DFT results

NH2/NH-terminated amorphous Si3N4 (4.3 NH2/nm², 4.3 NH/nm²), reaction [C2H3O2]* + Mo(cht)(CO)3 → [C2H3O2]Mo(cht)(CO)2* + CO (Mo(cht)(CO)3 = tricarbonyl(cycloheptatriene)molybdenum) at a full inhibitor layer of acetic acid (bound by AcOH + NH2* → C2H3O2* + NH3; 4.3 per nm²), less one molecule per cell,, slab cell with a surface area of 1.16 nm² / r2SCAN+rVV10 (remark: not checked against measurements; its edge-sharing tetrahedra may be unusually reactive; one patch of a glass that a learned potential made; the slab has a lower form) / reaction energy from the separated reactants to the adsorbed products 0.18 eV